First-principles data

The point defect F_O in tetragonal ZrO2 was studied in DD-RSH-CAM, where its F–Zr nearest-neighbour bond length for charge +1 equals 2.17 angstrom, its off-center displacement of F (charge state +1) equals 0.12 angstrom, its F–Zr nearest-neighbour bond length for charge -1 equals 2.12 angstrom and its off-center displacement of F (charge state -1) equals 0.43 angstrom.